According to WC, K2MgCdBi2 in P-4m2 has a ΔE_f of -0.42 eV/atom.
At the r²SCAN level, Nb3TaAs4P4 in P1, triclinic shows a ΔE_f of -0.67 eV/atom.
According to r²SCAN, Ga5P2As2Sb in R3m, rhombohedral has a ΔE_f of -0.39 eV/atom.
According to LDA, ScInCu2Se3S in P1, triclinic (remark: doubtful: it includes the strain energy of another functional's geometry) has a ΔE_f of -0.71 eV/atom.
According to RPA@r2SCAN, AgKC2 in P4/mmm, tetragonal has a ΔE_f of 0.29 eV/atom.
At the r2SCAN+SOC level, InTi3 in P4/mmm, tetragonal shows a ΔE_f of -0.14 eV/atom.
Measurements on AgTlTe (Pnma) find a formation enthalpy of -62.8 kJ/mol, or -0.217 eV/atom (298 K, EMF). At the PET-MAD-S 1.6 (machine-learned potential) level, AgTlTe in P-6m2, hexagonal shows a ΔE_f of -0.25 eV/atom.
At the HSE06 level, RuNiMo in P-6m2, hexagonal shows a ΔE_f of 0.31 eV/atom.
At the MACE-MPA-0 (machine-learned potential) level, Pb3SnLa4O4 in I4mm, tetragonal shows a ΔE_f of -2.24 eV/atom.
According to AM05, InB3Sb2As2 in Amm2 has a ΔE_f of 0.40 eV/atom.
At the rVV10 level, MnPbSeTe in Pmn21 (remark: not the ground state) shows a ΔE_f of -0.26 eV/atom.
According to r²SCAN, RuMo2 in I4/mmm, tetragonal has a ΔE_f of 0.21 eV/atom.
At the r²SCAN level, HgCuNaGeSSe3 in P1, triclinic shows a ΔE_f of -0.50 eV/atom.
According to MS2, Cu2MgGeTe4 in I-42m (remark: doubtful: it includes the strain energy of another functional's geometry) has a ΔE_f of -0.26 eV/atom.
According to MACE-MPA-0 (machine-learned potential), Co3Si in Pm-3m, cubic has a ΔE_f of -0.26 eV/atom.
At the HSE06 level, Zn2CuAl in P63/mmc, hexagonal (remark: doubtful: it includes the strain energy of another functional's geometry) shows a ΔE_f of 0.07 eV/atom.
According to r²SCAN, Bi4PtPd3Lu4 in P-43m, cubic has a ΔE_f of -1.00 eV/atom.
At the PET-MAD-S 1.6+D3(BJ) (machine-learned potential) level, Al2TeSeAt2 in P-1, triclinic shows a ΔE_f of -0.73 eV/atom.
According to HSE06+D3(BJ), TiTe3 in P21/m has a ΔE_f of -0.61 eV/atom.
At the r2SCAN+D3(BJ)-ATM level, AgMgCl3 in R-3, rhombohedral shows a ΔE_f of -1.58 eV/atom.
At the RPA@r2SCAN level, CaSnN2 in I-42d shows a ΔE_f of -0.51 eV/atom.
At the r2SCAN+rVV10 level, Ta2NbCN2 in Ama2 shows a ΔE_f of -1.07 eV/atom.
At the HSE06+D3(BJ) level, Bi4Te4SeS in P2/m, monoclinic shows a ΔE_f of -0.34 eV/atom.
According to PBEsol, TaCuIrAl in Pmmm has a ΔE_f of -0.28 eV/atom.
At the MS2 level, CoVSi in F-43m, cubic shows a ΔE_f of -0.45 eV/atom.
According to MS-PBEl, AlGaS3 in R3c, rhombohedral has a ΔE_f of -0.74 eV/atom.
At the PBEsol level, SnPb2CdTe4 in P2/m, monoclinic shows a ΔE_f of -0.32 eV/atom.
At the r2SCAN+SOC level, Ga2B2AsP3 in Pm, monoclinic shows a ΔE_f of -0.25 eV/atom.
According to PBEsol, Ag3NaCl2I2 in C2, monoclinic has a ΔE_f of -0.67 eV/atom.
At the r²SCAN level, In4BAs4Sb in R3m, rhombohedral shows a ΔE_f of -0.04 eV/atom.
According to HSE06, AlPd2Pt in I4/mcm, tetragonal has a ΔE_f of -0.81 eV/atom.
According to HSE06, AlCuY in P-62m, hexagonal (remark: doubtful: it includes the strain energy of another functional's geometry) has a ΔE_f of -0.50 eV/atom.